Crystal & Space group & System & Functional & Remark & Result \\
\hline
PbBr$_2$ & - & two-dimensional crystal, 2L, θ = 0°, Br aligned over a deeper Br atom & r2SCAN+rVV10 & - & E$_{vac}$ − E$_{CBM}$ 4.2 eV \\
WSiC2 & I-42d & - & GGA-PBE & doubtful: it includes the strain energy of another functional's geometry & ΔE$_f$ 0.4 eV atom⁻¹ \\